First-principles data

Compound  Symmetry  System  Functional  Result
zinc-blende aluminum monophosphide  F-43m  iron interstitial  HSE  dNN(Fe–P) at q = +2 2.38 Å; dNN(Fe–P) at q = +1 2.35 Å; dNN(Fe–P) at q = 0 2.37 Å
indium monophosphide  -  iron on the indium site  DD-RSH-CAM  dNN(Fe–P) at q = 0 2.41 Å; displacement of Fe from the lattice site in charge state 0 0.03 Å; dNN(Fe–P) at q = -1 2.46 Å; displacement of Fe from the lattice site in charge state -1 0.04 Å